According to DFT (LDA), BiScSeTe₂ (space group No. 160) (remark: doubtful: the gap is so narrow that the bands may be inverted) has a hole mass (harmonic mean over directions) of 0.146 m_e.

According to DFT (PBEsol), ordered AgLiTa₁.₅Nb₀.₅O₆ (space group No. 146) (+1.6% biaxial strain in the (0001) plane) has a computed band gap of 2.10 eV.

According to PBE+U, Mn₃O₈Zn₅ (space group No. 8) has a lattice constant a of 11.54 Å, a lattice constant b of 6.698 Å, a lattice constant c of 5.389 Å and a β of the conventional cell of 90.10 °.

According to vdW-DF-cx, cubic CsSnCl3 (space group Pm-3m) has a bulk modulus of 26 GPa.